titanium nitride (Ti3N2) in Immm, partner: GaN(10-10) by r2SCAN+rVV10 => adhesion energy per unit area on GaN(10−10) at the r²SCAN+rVV10 level 3.49 J/m²
P42/nmc HgI2(001)/Cmce LaOS(201) interface by r2SCAN+rVV10 with HSE06 band edges => valence-band offset (HgI2 minus LaOS) -1.38 eV, conduction-band offset (HgI2 minus LaOS) -2.12 eV